First-principles data

Q: What does transition-state theory on rev-vdW-DF2//r2SCAN+rVV10 give for the reaction C6H6O3P* + H* → PhPO3H2 at a full inhibitor layer of phenylphosphonic acid (bound by PhPO3H2 + OH* → PC6H6O3* + H2O; 3.4 per nm²) on amorphous SiO2 with 4.1 OH per nm² (1.45 nm² cell) (remark: r2SCAN+rVV10 missed its lab check on layers' densities and losses; one patch of a glass that a learned potential made; the slab has a lower form)?
A: The −k_B d ln k_des/d(1/T) of the gaseous product at 250 °C is 1.17 eV and the log10 k_des (k_des in s⁻¹) for the gaseous product at 250 °C is 8.0.

Task: estimate the transition-state theory on r2SCAN+rVV10 result for MoOCl4 adsorbed on aminated m-HfO2(001) with 3.8 bridging NH2/nm² and 3.8 bridging OH/nm² (1.06 nm² supercell, gas pressure 10 Pa) (remark: not checked against measurements; the slab has a lower form).
Answer: log10 of the equilibrium fractional coverage by the intact molecule at 250 °C, ignoring reactions -2.2

Task: estimate the transition-state theory on optB88-vdW//r2SCAN+rVV10 result for the reaction HfCl4 → HfCl3* + Cl* at a full inhibitor layer of butanethiol (bound by BuSH → C4H9S* + ½ H2; 5.3 per nm²) on W(110) with a (2×1) array of threefold-coordinated O adatoms at a coverage of 0.5 ML (1.70 nm² supercell, gas pressure 10 Pa) (remark: not checked against measurements; from a constrained structure, not a true saddle; with estimated vibrations).
Answer: log10(k/s⁻¹) from the adsorbed state at 250 °C -34.8

Q: What does rev-vdW-DF2//r2SCAN+rVV10 give for the reaction MoOCl4 → MoCl4* + O* on bare Ru(10-10) slab (simulation cell cross-section 0.92 nm²) (remark: r2SCAN+rVV10 missed its lab check on barriers; a higher saddle may lie on the way; its electronic state is in doubt; r2SCAN+rVV10's magnetism here may be an artefact)?
A: The ΔE_TS (vs. separated reactants) is -5.32 eV.

Task: estimate the optB88-vdW//r2SCAN+rVV10 result for the reaction RuO4 → RuO3* + O* at a full inhibitor layer of iodoethane (bound by EtI → C2H5* + I*; 1.7 per nm²), less one molecule per cell, on pristine TiN(100) (simulation cell cross-section 1.78 nm²) (remark: not checked against measurements; its electronic state is in doubt; other bonds change too).
Answer: reaction energy to the adsorbed products, relative to the separated reactants -7.22 eV

Task: estimate the transition-state theory on r2SCAN+rVV10 result for the reaction Ru(chd)(CO)2* + H2 → RuH(CO)2(chd·H)* (and then RuC8H10O2 leaves to the gas) on amorphous Al2O3 with 7.2 OH/nm² after Ru(chd)(CO)3 → Ru(chd)(CO)2* + CO (1.11 nm² supercell, gas pressure 10 Pa) (remark: not checked against measurements; an upper limit; one patch of a glass that a learned potential made; the path runs on past a lower product; the saddle covers only part of the step; the saddle may be that of another motion; the slab has a lower form; with estimated vibrations).
Answer: lg(r_net / s⁻¹) per site, competing pathways excluded, T = 150 °C -9.9, lg(r_net / s⁻¹) per site, competing pathways excluded, T = 250 °C -6.5, lg(r_net / s⁻¹) per site, competing pathways excluded, T = 350 °C -4.2 and lg(r_net / s⁻¹) per site, competing pathways excluded, T = 450 °C -2.6

Task: estimate the optB88-vdW//r2SCAN+rVV10 result for MoCl5 adsorbed on a full inhibitor layer of aniline (bound by aniline → C6H6N* + ½ H2; 3.7 per nm²) on bare Cu(110) slab (simulation cell cross-section 1.08 nm²) (remark: not checked against measurements; it binds more strongly between the inhibitors; the adsorbed precursor is ionized, so this holds only at about one per cell).
Answer: energy change on adsorption of the intact molecule (negative if bound) -1.43 eV

Task: estimate the r2SCAN+rVV10 result for dichlorobis(cyclopentadienyl)hafnium adsorbed on clean c-TaN(100), distorted (simulation cell cross-section 1.54 nm²) (remark: a structure isn't fully relaxed; its electronic state is in doubt; the ideal slab's distortion is peculiar to this cell).
Answer: shortest Hf–N distance between the molecule and the surface (Hf in the molecule, N in the surface) 2.15 Å, shortest Cl–Ta distance between the molecule and the surface (Cl in the molecule, Ta in the surface) 2.54 Å, percentage elongation of the most stretched Hf-Cl bond of the adsorbate 11 % and Bader charge of the adsorbate -0.14 e